Calculated properties

According to LAK on r2SCAN geometries, Zn-substituted GaAlAs$_{2}$ (P-4m2, 12.5% of the Al sublattice, dopant concentration 1.4×10²¹ cm⁻³) (ordered alloy, periodic array of neutral dopants, at the undoped r2SCAN lattice, no spin-orbit coupling) (remark: not checked against measurements) has a number of free holes per dopant atom of 1.
At the DFT-r2SCAN level, Si (Fd-3m) with In on 0.781% of the Si sites (3.9×10²⁰ cm⁻³) (periodic array of neutral dopants, at the undoped r2SCAN lattice, no spin-orbit coupling) (remark: not checked against measurements) shows a number of free holes per dopant atom of 1.
According to TASK on r2SCAN geometries, F-43m CdTe containing 4.5×10²⁰ cm⁻³ of P_Te defects (3.12% of Te sites) (periodic array of neutral dopants, at the undoped r2SCAN+rVV10 lattice, no spin-orbit coupling) (remark: not checked against measurements) has a number of free holes per dopant atom of 1.
At the r2SCAN on r2SCAN+rVV10 geometries level, 2H-WSe2 (P63/mmc) with Sb on 1% of the Se sites (3.2×10²⁰ cm⁻³) (bulk layered crystal, periodic array of neutral dopants, at the undoped r2SCAN+rVV10 lattice, no spin-orbit coupling) (remark: not checked against measurements) shows a number of free holes per dopant atom of 1.